crystal  space group  system  theory  work function [eV]
NpB12(0 0 1) surface  Fm-3m, cubic  3.7-Å-thick slab  LDA  6.00
RuNi4Al5(1 0 0) surface  C2/m, monoclinic  11.8-Å-thick slab  r²SCAN  4.34
PtAuSn4  P4/mmm  (101) surface, 15.2 Å film  PBEsol  4.19
Hf3Cu4Si2  P-62m  (10-10) surface, 5.4 Å film  PBEsol  3.63
tetragonal CePdAl3(1 0 0) surface  -  4.3-Å-thick slab  TM  4.19
ScFe4P2  P42/mnm  (001) surface, 3.5 Å film  HSE06  3.80
NpAu2Si2(1 0 0) surface  I4/mmm, tetragonal  4.2-Å-thick slab  LDA  4.56
CaIn2Ir4Sn4  -  film with its surfaces parallel to the (001) planes, thickness: approx. 14 Å, indexing: ordered cell, substitution: Ge for outermost Sn  MS-B86bl  4.78
Cu3Au-type NbIr3(3 1 1) surface  -  4.7-Å-thick slab  BLYP  4.22
YbNi2B2C(1 0 0) surface  I4/mmm, tetragonal  6.9-Å-thick slab  LDA  4.29
Mg4Pt2PdAu  R-3m  (10-10) surface, 3.9 Å film  r²SCAN  3.85
RhZnSb(1 1 0) surface  F-43m, cubic  12.8-Å-thick slab  HSE06  4.58